Computed values

RbTlZn2As2 (rubidium thallium zinc arsenide) (space group P-3m1) by PET-OMat-S (machine-learned potential) -> softest optical mode frequency at q = 0 (negative if unstable) 37.65 cm^-1
HfNbO4 (hafnium niobium oxide) (space group C2/m) by PET-OMat-S (machine-learned potential) -> softest optical mode frequency at q = 0 (negative if unstable) 78.13 cm^-1
Al5AsSb4 (space group I-4) by SevenNet-0+D3(BJ) (machine-learned potential) -> softest optical mode frequency at q = 0 (negative if unstable) 73.45 cm^-1
intermetallic Ag4PbBi (space group F-43m) by GGA-PBEsol -> softest optical mode frequency at q = 0 (negative if unstable) 32.58 cm^-1
SrAlGeH (space group P3m1), -1% biaxial strain in the (10-10) plane by r²SCAN -> softest optical mode frequency at q = 0 (negative if unstable) 124.4 cm^-1
CaLaMn4As4 (calcium lanthanum manganese arsenide) (space group P4/mmm) by HSE -> softest optical mode frequency at q = 0 (negative if unstable) 27.47 cm^-1
H8NC3Cl (space group P21/c), -1.2% uniaxial strain along [010] by r²SCAN -> softest optical mode frequency at q = 0 (negative if unstable) 34.18 cm^-1, orientationally averaged electronic relative permittivity ε_r,∞ 2.453, isotropically averaged refractive index n(λ → ∞) 1.566
Mg2ZrTiO6 (space group P4/mmm) by rigid-ion Morse (force field) -> softest optical mode frequency at q = 0 (negative if unstable) -187.3 cm^-1
V6CoSi7 (vanadium cobalt silicide) (space group P4/mmm) by GGA-PBEsol -> softest optical mode frequency at q = 0 (negative if unstable) 48.43 cm^-1
HgMg3S4 (mercury magnesium sulfide) (space group R3m) by PET-OMat-S (machine-learned potential) -> softest optical mode frequency at q = 0 (negative if unstable) 33.18 cm^-1
intermetallic Pt8Ni (space group I4/mmm) by EAM (force field) -> softest optical mode frequency at q = 0 (negative if unstable) 80.98 cm^-1
WAl2Mo2C5 (tungsten aluminum molybdenum carbide) (space group R3m) by PET-OMAD-S (machine-learned potential) -> softest optical mode frequency at q = 0 (negative if unstable) 34.42 cm^-1